Crystal, Functional, Remark, Result
AlAs0.75P0.25/In0.0625Al0.3125Ga0.625As on GaAs(001), HSE06 + spin-orbit coupling, -, conduction band offset of In₀.₀₆₂₅Al₀.₃₁₂₅Ga₀.₆₂₅As with respect to AlAs₀.₇₅P₀.₂₅ 0.219 eV; valence band offset of AlAs₀.₇₅P₀.₂₅ with respect to In₀.₀₆₂₅Al₀.₃₁₂₅Ga₀.₆₂₅As -0.515 eV; calculated Eg(AlAs₀.₇₅P₀.₂₅) 1.941 eV; calculated Eg(In₀.₀₆₂₅Al₀.₃₁₂₅Ga₀.₆₂₅As) 1.645 eV
AgMg(110) on ZrO2(111) (baddeleyite structure), r2SCAN+rVV10, -, metal–substrate distance 1.59 Å
junction between AlAs and Zn₀.₂₅Mg₀.₇₅S₀.₆₈₇₅Se₀.₃₁₂₅ (substrate: GaAs(110)), HSE06 + spin-orbit coupling, this method failed a lab check: barrier for electrons, conduction band offset of Zn₀.₂₅Mg₀.₇₅S₀.₆₈₇₅Se₀.₃₁₂₅ with respect to AlAs 0.078 eV
K₂Se(110) (Fm-3m)/BiTaO₄(010) (Pnna) interface, r2SCAN+rVV10 with HSE06 band edges, -, valence band offset of K₂Se with respect to BiTaO₄ 1.94 eV; conduction band offset of K₂Se with respect to BiTaO₄ 0.69 eV
I-42d MgGeP2(110) on P-4m2 HgCdTe2(001) [zincblende (100)], r2SCAN+rVV10, -, ideal work of separation 0.39 J/m2; shortest nearest-neighbour distance across the interface 2.48 Å; interface dipole 0.14 eV
ZrS₂/PtSe₂ vdW heterojunction, r2SCAN+rVV10, -, binding energy Eb 14.37 meV Å⁻²; d_int 3.36 Å; interface dipole 0.101 eV
Si with an a-B₂O₃ overlayer, r2SCAN with hybrid band edges, a learned potential made the glass; this method failed its lab check, conduction band offset of B₂O₃ with respect to Si 3.426 eV; valence band offset of Si with respect to B₂O₃ 5.84 eV
Hf₃Te₂(001) (I4/mmm) on ZnTe(110) (F-43m), r2SCAN+rVV10, -, shortest nearest-neighbour distance across the interface 3.83 Å; interface dipole -0.08 eV